Calculated properties

r2SCAN meta-GGA gives monoclinic YAuZn$_3$ in P2$_1$/m a N(E$_F$) of 0.38 per eV per atom.
r2SCAN meta-GGA predicts that hexagonal Mn$_4$InGaC$_2$ in P$\bar{6}$m2 has an optical absorption per unit volume of a small spherical particle in water between 400 and 700 nm of 12 μm²/μm³ and an optical absorption per unit volume of a small spherical particle in water between 700 and 1350 nm of 3.7 μm²/μm³.
r2SCAN meta-GGA gives Nb12NiIn3 in Pmmm an In 5p electron count per atom (filled states) of 2.3 and a barycentre of the filled part of the In 5p band referenced to the Fermi energy of -2.68 eV.
r2SCAN meta-GGA gives tetragonal Pd$_4$Zn$_2$GaSn in P4/mmm a calculated energy gap of 0.00 eV.
r²SCAN+U+rVV10 shifted to the HSE06 gap predicts that monoclinic Mo$_2$OF$_8$ in C2/m has a direct absorption onset at α = 10 μm⁻¹ of 1.82 eV and an ideal solar cell efficiency η (thickness L = 0.5 μm, direct absorption) of 23.8 %.
r2SCAN meta-GGA gives tetragonal YTaNbIr$_2$ in I$\bar{4}$m2 an elastic constant C$_{11}$ of 265 GPa, an elastic constant C$_{12}$ of 136 GPa, an elastic constant C$_{13}$ of 136 GPa, an elastic constant C$_{33}$ of 250 GPa, an elastic constant C$_{44}$ of 55.8 GPa and an elastic constant C$_{66}$ of 69.0 GPa.
r2SCAN meta-GGA gives tetragonal Ca$_4$PtAg$_3$ in P4/mmm an unscreened Drude ħω_p of 5.58 eV, a minimum unscreened ħω_p over polarizations of 5.52 eV, a lowest bulk plasmon energy of 10.50 eV, a −ε$_1$/ε$_2$ at 633 nm of 1.2, an opaque-surface solar absorptance α$_{sol}$ of 31 % and a visible light transmittance of a 10 nm film of 47 %.
r2SCAN meta-GGA gives ScPtSi in Pnma a mean Bader atomic volume of scandium of 10.5 Å³, a mean Bader atomic volume of platinum of 25.0 Å³ and a mean Bader atomic volume of silicon of 14.1 Å³.